| crystal | space group | theory | r.m.s. amplitude of thermal vibration of Al along the c-axis at T = 298 K [Å] | root mean square atomic displacement (Al, ⊥ c, 298 K) [Å] | r.m.s. amplitude of thermal vibration of Se along the c-axis at T = 298 K [Å] | root mean square atomic displacement (Se, ⊥ c, 298 K) [Å] | r.m.s. amplitude of thermal vibration of O along the c-axis at T = 298 K [Å] | root mean square atomic displacement (O, ⊥ c, 298 K) [Å] |
|---|---|---|---|---|---|---|---|---|
| Al<sub>2</sub>(SeO<sub>3</sub>)<sub>3</sub> | P6<sub>3</sub>/m | DFT-r2SCAN | 0.068 | 0.096 | 0.073 | 0.086 | 0.090 | 0.109 |